GdFeO3-type SRO was studied in PBE+rVV10L, where its N(E) within ~0.4 eV of EF equals 0.836 states/eV per atom.
Within PBE, substitutional Br on the S site (Br_{S}) (next to 3 Sb) in SbNbS₄ [P6̄m2] (on 1 of 16 sublattice sites) (remark: doubtful) is found to have a N(E) within ~0.4 eV of EF of 0.538 states/eV per atom.
Substitutional Pt on the Ni site (Pt_{Ni}) in CsCl-type NiMn (with 6.25% platinum) was studied in PBEsol, where its N(E) within ~0.4 eV of EF equals 0.791 states/eV per atom, its spin polarisation in the vicinity of the Fermi level equals -39.08 %, its M_tot per cell equals 68.84 Bohr magnetons and its largest local spin magnetic moment μ_spin equals 3.451 Bohr magnetons.
Within LDA, HfNb₂VO₈ [P2/m] is found to have a N(E) within ~0.4 eV of EF of 0.399 states/eV per atom, a spin polarisation in the vicinity of the Fermi level of 53.57 % and a largest local spin magnetic moment μ_spin of 1.831 Bohr magnetons.
Within vdW-DF-cx, Al substituting for Si (next to 4 Si) in CSi3 [P-4m2] (1 in 24) is found to have a N(E) within ~0.4 eV of EF of 0.225 states/eV per atom.
Fe2Ni3Zn [P4/mmm] was studied in PBEsol, where its N(E) within ~0.4 eV of EF equals 0.702 states/eV per atom, its spin polarisation in the vicinity of the Fermi level equals -29.81 % and its largest local spin magnetic moment μ_spin equals 2.606 Bohr magnetons.
Substitutional Zn on the Fe site (Zn_{Fe}) (site 3 of 4) in Fe₅Ni₃ [C222] (+2% (001) biaxial strain ({110} of the parent cubic lattice), 10% Zn-doped) was studied in optB88-vdW, where its N(E) within ~0.4 eV of EF equals 0.948 states/eV per atom, its spin polarisation in the vicinity of the Fermi level equals -45.55 %, its M_tot per cell equals 26.22 Bohr magnetons and its largest local spin magnetic moment μ_spin equals 2.538 Bohr magnetons.
Within WC, a neutral missing La atom (v_{La}) in LaScH₄ [R3̄m] (24-atom host supercell) is found to have a N(E) within ~0.4 eV of EF of 0.311 states/eV per atom.
Within PBEsol, substitutional Bi on the Mo site (Bi_{Mo}) (site 2 of 2) in δ-molybdenum mononitride [P6₃mc] (on 1 of 16 sublattice sites) is found to have a N(E) within ~0.4 eV of EF of 0.455 states/eV per atom.
Cl substituting for S (site 2 of 3) in Ti5S8 [C2/m] (1 in 16) was studied in vdW-DF-C09, where its N(E) within ~0.4 eV of EF equals 0.559 states/eV per atom.
A neutral missing Li atom (v_{Li}) in LiAg₂ [P2/m] (24-atom host supercell) was studied in LDA, where its N(E) within ~0.4 eV of EF equals 0.267 states/eV per atom.
Within WC, GeSi₂C₂Sn [P3m1] is found to have a N(E) within ~0.4 eV of EF of 0.122 states/eV per atom.
Within AM05, substitutional Ni on the Co site (Ni_{Co}) in Fe₅Co₃ [Im3̄m] (on 1 of 12 sublattice sites) is found to have a N(E) within ~0.4 eV of EF of 0.750 states/eV per atom, a spin polarisation in the vicinity of the Fermi level of -45.73 %, a M_tot per cell of 71.9 Bohr magnetons and a largest local spin magnetic moment μ_spin of 2.640 Bohr magnetons.
Within PBE+D3(BJ), Ti2ZrSe4Te2 [C2/m] is found to have a N(E) within ~0.4 eV of EF of 0.379 states/eV per atom.
Within PBEsol, O substituting for N in TiHfCN [R3m] (25% O) is found to have a N(E) within ~0.4 eV of EF of 0.307 states/eV per atom.
Within PBEsol, TiTaCo6 [P4/mmm] is found to have a N(E) within ~0.4 eV of EF of 1.199 states/eV per atom.
Substitutional W on the Nb site (W_{Nb}) (site 2 of 2) in KBa₂Nb₃O₉ [P3̄m1] (with 11.1% tungsten) was studied in PBE, where its N(E) within ~0.4 eV of EF equals 0.213 states/eV per atom.
ReWS2Se2 [Pm] was studied in rev-vdW-DF2, where its N(E) within ~0.4 eV of EF equals 0.380 states/eV per atom.
Substitutional Pd on the Ag site (Pd_{Ag}) in Ca₄Ag₂PbBi [R3̄m] (on 1 of 8 sublattice sites) was studied in PBE (remark: doubtful), where its N(E) within ~0.4 eV of EF equals 0.362 states/eV per atom.
Bi substituting for Sn in A15 Nb3Sn [Pm-3n] (1 in 8) was studied in LDA (remark: doubtful), where its N(E) within ~0.4 eV of EF equals 1.013 states/eV per atom.
A neutral Cu interstitial in Cd3SeTe2 [C2] (24-atom cell) was studied in PBEsol, where its N(E) within ~0.4 eV of EF equals 0.153 states/eV per atom.
Within rev-vdW-DF2, Hf5C2N3 [C2/m] is found to have a N(E) within ~0.4 eV of EF of 0.224 states/eV per atom.
Nb₃CN₂ [P6̄m2] was studied in r2SCAN, where its N(E) within ~0.4 eV of EF equals 0.376 states/eV per atom.
Within LDA, a neutral Ge antisite on the Si site (Ge_{Si}) in Sn₂GeSi [P3m1] (36-atom host supercell) is found to have a N(E) within ~0.4 eV of EF of 0.254 states/eV per atom.